First-principles data

MoRu₂Zn in P4/mmm
functional: r2SCAN
average Bader volume of Mo: 12.9 Å3
average Bader volume of Ru: 16.1 Å3
average Bader volume of Zn: 11.0 Å3

PtAuSn₄ in P4/mmm
functional: r2SCAN
average Bader volume of Pt: 25.2 Å3
average Bader volume of Au: 25.4 Å3
average Bader volume of Sn: 23.4 Å3

La₉InGe₃S₂₁ in R3
functional: r2SCAN
average Bader volume of La: 20.9 Å3
average Bader volume of In: 14.9 Å3
average Bader volume of Ge: 12.0 Å3
average Bader volume of S: 27.9 Å3

LaAuZn₂ in Cmcm
functional: r2SCAN
average Bader volume of La: 22.0 Å3
average Bader volume of Au: 25.8 Å3
average Bader volume of Zn: 17.2 Å3

Y₂AgBiO₆ in R3
functional: r2SCAN
average Bader volume of Ag: 19.8 Å3
average Bader volume of Y: 12.9 Å3
average Bader volume of Bi: 13.2 Å3
average Bader volume of O: 14.9 Å3

YMnFeO₅ in Pbam
functional: r2SCAN+U
average Bader volume of Y: 12.1 Å3
average Bader volume of Mn: 6.5 Å3
average Bader volume of Fe: 8.6 Å3
average Bader volume of O: 12.3 Å3

YbPdAuSi₂ in I4̄m2
functional: r2SCAN
average Bader volume of Yb: 15.7 Å3
average Bader volume of Pd: 19.0 Å3
average Bader volume of Au: 22.0 Å3
average Bader volume of Si: 15.7 Å3

ZnTa2O6 in Pbcn
functional: r2SCAN
average Bader volume of Zn: 9.0 Å3
average Bader volume of Ta: 9.0 Å3
average Bader volume of O: 12.5 Å3

SrCmI₄ in C2/c
functional: r2SCAN+rVV10
average Bader volume of Sr: 20.6 Å3
mean Bader volume per curium atom: 22.6 Å3
average Bader volume of I: 45.0 Å3

Mg₃Pd₁₂Bi in P4/mmm
functional: r2SCAN
average Bader volume of Mg: 5.4 Å3
average Bader volume of Pd: 18.1 Å3
average Bader volume of Bi: 18.2 Å3

ScMgPd in Cmcm
functional: r2SCAN
average Bader volume of Sc: 12.5 Å3
average Bader volume of Mg: 7.5 Å3
average Bader volume of Pd: 36.9 Å3

CaCu₈Zn₄ in I4/mmm
functional: r2SCAN
average Bader volume of Ca: 12.9 Å3
average Bader volume of Cu: 14.0 Å3
average Bader volume of Zn: 13.1 Å3

TaV2Sn in P4/mmm
functional: r2SCAN
average Bader volume of Ta: 18.7 Å3
average Bader volume of V: 13.0 Å3
average Bader volume of Sn: 22.5 Å3

HgCdSe₂ in R3m
functional: r2SCAN+rVV10
average Bader volume of Hg: 27.2 Å3
average Bader volume of Cd: 22.3 Å3
average Bader volume of Se: 32.6 Å3

Y2AuAl in Amm2
functional: r2SCAN
average Bader volume of Y: 17.5 Å3
average Bader volume of Au: 35.3 Å3
average Bader volume of Al: 27.1 Å3

Hf₄Zn₂CN in P3̄m1
functional: r2SCAN
average Bader volume of Hf: 14.1 Å3
average Bader volume of Zn: 22.6 Å3
average Bader volume of C: 13.6 Å3
average Bader volume of N: 12.0 Å3

Sr₄SnS₅ in I4
functional: r2SCAN+rVV10
average Bader volume of Sr: 18.8 Å3
average Bader volume of Sn: 24.6 Å3
average Bader volume of S: 33.9 Å3

CaSeO₃ in Pnma
functional: r2SCAN
average Bader volume of Ca: 12.1 Å3
average Bader volume of Se: 14.2 Å3
average Bader volume of O: 15.2 Å3

VPtGa in P21/m
functional: r2SCAN
average Bader volume of V: 10.8 Å3
average Bader volume of Pt: 20.4 Å3
average Bader volume of Ga: 12.6 Å3

C₂H₁₃NO₁₂Se₂U in P1̄
functional: r2SCAN+rVV10
average Bader volume of N: 12.8 Å3
average Bader volume of H: 3.7 Å3
average Bader volume of U: 14.5 Å3
average Bader volume of C: 9.2 Å3
average Bader volume of O: 16.6 Å3
average Bader volume of Se: 8.1 Å3

Y2UO6 in Immm
functional: r2SCAN
average Bader volume of Y: 11.8 Å3
average Bader volume of U: 13.7 Å3
average Bader volume of O: 12.5 Å3

La₈In₂Al in C2/m
functional: r2SCAN
average Bader volume of La: 30.8 Å3
average Bader volume of In: 40.5 Å3
average Bader volume of Al: 36.9 Å3

BaPuO₄ in Pbcm
functional: r2SCAN+U
average Bader volume of Ba: 23.4 Å3
average Bader volume of Pu: 14.1 Å3
average Bader volume of O: 14.5 Å3

K₂SnBr₆ in P4/mnc
functional: r2SCAN+rVV10
average Bader volume of K: 22.9 Å3
average Bader volume of Sn: 14.4 Å3
average Bader volume of Br: 37.6 Å3

C₁₄H₁₄N₄O₃ in P1̄
functional: r2SCAN+rVV10
average Bader volume of C: 9.8 Å3
average Bader volume of H: 6.2 Å3
average Bader volume of O: 15.1 Å3
average Bader volume of N: 11.5 Å3

ZrSiTe in P4/nmm
functional: r2SCAN+rVV10
average Bader volume of Zr: 14.5 Å3
average Bader volume of Si: 19.1 Å3
average Bader volume of Te: 33.4 Å3

MgPt₄Cu₃ in Pmma
functional: r2SCAN
average Bader volume of Mg: 4.8 Å3
average Bader volume of Pt: 18.7 Å3
average Bader volume of Cu: 10.5 Å3

Cs₃NbSe₄ in Pnma
functional: r2SCAN+rVV10
average Bader volume of Cs: 39.5 Å3
average Bader volume of Nb: 15.8 Å3
average Bader volume of Se: 43.6 Å3

NiCuAu in Cmcm
functional: r2SCAN
average Bader volume of Ni: 11.0 Å3
average Bader volume of Cu: 10.9 Å3
average Bader volume of Au: 17.6 Å3

Pd₁₂Cu₆Ge in R3̄
functional: r2SCAN
average Bader volume of Pd: 15.2 Å3
average Bader volume of Cu: 11.4 Å3
average Bader volume of Ge: 13.1 Å3

MnCoRuGe in F4̄3m
functional: r2SCAN
average Bader volume of Mn: 10.0 Å3
average Bader volume of Co: 11.5 Å3
average Bader volume of Ru: 16.3 Å3
average Bader volume of Ge: 13.2 Å3

TaIr2Ge2 in Pnnm
functional: r2SCAN
average Bader volume of Ta: 13.1 Å3
average Bader volume of Ir: 18.4 Å3
average Bader volume of Ge: 14.2 Å3